gas-phase dissociative electron attachment e⁻ + HfCl3(OiPr) → HfCl2(OiPr)⁻ + Cl by B2GP-PLYP-D3(BJ)//ωB97X-D3(BJ) (remark: not checked against measurements) -> thermodynamic threshold energy at 0 K 4.41 eV
indium gallium oxide (amorphous, 1 In per 5 Ga), O atom (bonded to 3 Ga; 3.04 Å from the defect) at an O vacancy holding two H (charge +2; as one H on metal and a hydroxyl; the missing O was bonded to 3 Ga; nearest metals Ga at 2.0 Å, Ga at 2.2 Å, Ga at 2.6 Å, Ga at 3.2 Å and Ga at 3.4 Å) by LAK on r2SCAN geometries (remark: such values missed their lab check; a learned potential made the glass) -> ¹⁷O quadrupole coupling constant (C_Q) 4.96 MHz
gas-phase dissociative ionization e⁻ + ZnH(NEtMe) → Zn(NEtMe)⁺ + H + 2 e⁻ by ωB97M-V//ωB97X-D3(BJ) (remark: not checked against measurements) -> thermodynamic threshold energy at 0 K 10.72 eV
surface step CH2C* + O* → CHC* + OH* on the (10-11) face of ruthenium by RPBE//rev-vdW-DF2 (remark: not checked against measurements) -> reaction energy for separately adsorbed reactants and products 0.39 eV
Ir(MeCp)(COD)/H2 process for thermal ALD of Ir on Ir(211), doses: 10 Pa for 2 s then 100 Pa for 10 s, with 5 s purges, cod: 1,5-cyclooctadiene by a mean-field microkinetic model on optB88-vdW//rev-vdW-DF2 (worse than guessing on published processes) (remark: this model missed its lab check; every site acts as a step edge in the model; the precursor already loosens a ligand as it lands; the model has no sink for the precursor's carbon, so any that stays limits growth; near this end, the cycles swing, perhaps falsely, and their mean is taken) -> lower limit of the ALD temperature window (scanned from 50 to 400 °C) 350 °C
O solute at an interstitial site of the Σ27 (1 -4 1)/(-11 -4 5) asymmetric boundary in fcc Cu, 35.4°, MLIP stability rank 65/91 (rank 1 most stable), solute coverage 1.23 atoms/nm² by r²SCAN -> d_min(O-Cu) 1.93 angstrom, oxygen solute charge by Bader partitioning -1.12 e, Voronoi volume of the O solute 8.9 Å3
amorphous InGaZnO4 (cooled at 3 K/ps), O atom (bonded to 1 In, 2 Ga and 1 Zn; 2.71 Å from the defect) at an O vacancy holding one H (charge -1; as H on metal; the missing O was bonded to 1 In, 1 Ga and 2 Zn; nearest metals Ga at 1.7 Å, Zn at 1.9 Å, In at 2.4 Å, Zn at 2.5 Å and Ga at 3.5 Å) by HSE06 on r2SCAN geometries (remark: such values missed their lab check; a learned potential made the glass; it may ionize in a larger cell; metals trap two of the electrons, and in HSE06 such forms are almost never as stable as charge +1) -> ¹⁷O quadrupole coupling constant (C_Q) -4.35 MHz
gas-phase dissociative electron attachment e⁻ + AlMe(SiMe3) → Al(SiMe3)⁻ + CH3 by ωB97M-V//ωB97X-D3(BJ) (remark: not checked against measurements) -> thermodynamic threshold energy at 0 K 1.67 eV
corundum-type Ga2O3, Pt_Ga center by DD-RSH-CAM (remark: this charge state isn't settled) -> nearest-neighbour Pt–O distance, charge state +3 1.92 angstrom, distance of the Pt atom from the lattice site, charge +3 0.21 angstrom, nearest-neighbour Pt–O distance, charge state +2 1.91 angstrom, distance of the Pt atom from the lattice site, charge +2 0.18 angstrom, nearest-neighbour Pt–O distance, charge state +1 1.99 angstrom, distance of the Pt atom from the lattice site, charge +1 0.15 angstrom
F/Ge(100), coverage 1.6 F nm⁻², adsorbed on the clean p(2×2) buckled-dimer reconstruction, 1.28 nm^2 surface supercell by r2SCAN+rVV10 -> pre-modification mean Bader charge of surface Ge that becomes bonded to 1 added F 0.07 e, average Bader charge on surface Ge atoms with 1 added F, after surface modification 0.67 e, mean d(Ge–Ge) of intact back bonds, pre-modification, surface Ge receiving 1 added F 2.500 angstrom, average backbond length to Ge after the modification for surface Ge bound to 1 of the added F (intact backbonds only) 2.482 angstrom
wurtzite Al0.67Sc0.33N with 16.7% In on the cation sublattice, zero pressure, one Al24Sc16In8N48 SQS by r²SCAN (remark: not checked against measurements) -> unit-cell edge length a 3.330 angstrom, lattice parameter c 5.155 angstrom
CH2C(O)CHCHCH* → CH2C(O)CHCCH* + H* on Mo(110) by optB88-vdW//rev-vdW-DF2 (remark: not checked against measurements) -> reaction energy for separately adsorbed reactants and products -0.42 eV
reaction Al(CH3)2ClF* → Al(CH3)ClF* + CH3* on Al-terminated γ-TiAl(110) by r2SCAN+rVV10//rev-vdW-DF2 (remark: the same calculation in rev-vdW-DF2 missed its lab check; the slab's lower magnetic state isn't used) -> activation energy from the adsorbed reactant 0.79 eV
NiAl intermetallic (space group No. 221), Mn impurity, chemical-potential range limited by precipitation of the pure elements or by vacancies forming spontaneously, without other compounds as competing phases by optB86b-vdW on r2SCAN geometries (remark: the same calculation in r2SCAN missed its lab check; this route is in doubt) -> equilibrium Ea for Ni-vacancy-assisted diffusion from the ground-state site, Ni-rich 4.92 eV, Al-rich equilibrium activation enthalpy of diffusion via V_Ni, with its most stable site as the zero of energy 2.49 eV
PtAl intermetallic (space group No. 198), self-supporting film (orientation (111), thickness 0.56 nm), Pt-terminated upper face with the next Al layer 0.87 Å below the cut, dissimilar lower face, 8 atomic layers, I ∥ [1-21] at 300 K by r²SCAN (remark: not checked against measurements) -> width-normalized ballistic conductance at ΔEF = -0.2 eV 3.37 G₀/nm, width-normalized ballistic conductance at ΔEF = -0.1 eV 3.81 G₀/nm, width-normalized ballistic conductance at ΔEF = +0.1 eV 2.41 G₀/nm, width-normalized ballistic conductance at ΔEF = +0.2 eV 2.50 G₀/nm
β-Si3N4(0001) with NH2 and NH coverages of 6.0 and 6.0 nm⁻², band of the symmetric N-H stretch of weakly hydrogen-bonded NH2 bonded to Si (one mode per cell) at the reacting site after the step N-H* + HfCp(NMe2)3 → N-Hf(C5H5)(NMe2)2* + HNMe2, supercell cross-section 1.5 nm² by rev-vdW-DF2 (remark: such values missed their lab check in r2SCAN+rVV10; the product may have lower forms) -> harmonic wavenumber 3385 cm^-1